Calculated properties

## Zn3In2Se6 (R3, no. 146), zirconium dopant on an indium site (Zr_{In}) (site 2 of 2), substitution level 1/6
DSH results
computed largest energy gap near the Fermi level: 1.671 eV
total magnetic moment per cell: 1 μB
largest atomic spin magnetic moment: 0.345 μB

## MgCd6HgTe8 (P1)
GGA-PBEsol results
computed largest energy gap near the Fermi level: 0.579 eV
computed occupied-unoccupied gap: 0.579 eV